Calculated properties

Crystal	Symmetry	Case	Method	Remark	Valence band maximum below the vacuum level [eV]	measured
ScI$_{3}$	-	lutetium at the scandium position in a sheet, 1 of 8 replaced	r2SCAN	-	6.6	-
Ga$_{2}$NAs	#160	(11$\bar{2}$0) slab, thickness t = 5.4 Å	LDA	-	5.2	-
rhombohedral In$_{2}$O$_{3}$	-	(0001) slab, thickness t = 9.7 Å	HSE06	-	7.1	In2O3 (Ia-3): ionisation energy = 8.15 eV
Sr2AlBiO6	I4/m	(100) surface, 11.1 Å film	LDA	-	6.0	-
ZrS2Br2	P-1	sheet, 4 layers	r2SCAN+D3(BJ)	doubtful: the cell may not be fully relaxed	6.3	-
ScAgSe$_{2}$	#19	(0 0 1) slab, thickness t = 13.1 Å	HISS	-	6.7	-
HgSnS	#11	(0 1 0) slab, thickness t = 6.0 Å	PBEsol	doubtful	5.0	-
NaBC	P63/mmc	(11-20) surface, 8.4 Å film	PBEsol	-	3.1	-
BaSbO$_{2}$Cl	#63	(1 0 0) slab, thickness t = 5.8 Å	r2SCAN+D3(BJ)	-	6.3	-
Sr2ZnPAs	Cmc21	(110) surface, 12.2 Å film	r2SCAN	-	2.7	-
V$_{2}$AgO$_{6}$	#2	(1 0 0) slab, thickness t = 6.9 Å	HSE06	doubtful	7.7	-
K$_{2}$MnI$_{5}$	#107	(1 0 0) slab, thickness t = 8.3 Å	vdW-DF	-	5.8	-
ordered AlP$_{0.5}$As$_{0.5}$	#166	(11$\bar{2}$0) slab, thickness t = 7.2 Å	HSE06	-	5.0	-
MgZn$_{5}$Se$_{4}$Te$_{2}$	#157	(10$\bar{1}$0) slab, thickness t = 6.2 Å	PBEsol	-	5.9	-
Cd$_{6}$S$_{5}$Te	#5	(1 0 0) slab, thickness t = 18.9 Å	r2SCAN	-	5.9	-
CdVO$_{3}$	#62	(1 0 0) slab, thickness t = 7.1 Å	r2SCAN	-	3.9	-
NaBGeO$_{4}$	#82	(1 0 0) slab, thickness t = 7.2 Å	HSEsol+SOC	-	6.1	-
CuCdAlTe$_{3}$	#8	(0 1 0) slab, thickness t = 8.7 Å	r2SCAN+D3(BJ)-ATM	-	5.1	-
Ba$_{2}$GaSnAs	#11	(0 1 0) slab, thickness t = 6.9 Å	HSE06	-	3.5	-
CoCl$_{3}$	-	neutral cobalt vacancy in a sheet, 32-atom supercell	PBEsol	-	6.7	-
BaZnSe$_{2}$	#84	(1 0 1) slab, thickness t = 4.3 Å	HSE06	-	5.7	-
chalcopyrite GaAlAs2	I-42d	(110) surface, 18.0 Å film	LDA	-	5.2	-
Sr2HgGe	Fm-3m	(110) surface, 5.5 Å film	HSEsol+SOC	-	2.9	-
CsTlTe	#156	(11$\bar{2}$0) slab, thickness t = 7.5 Å	LDA	-	3.6	-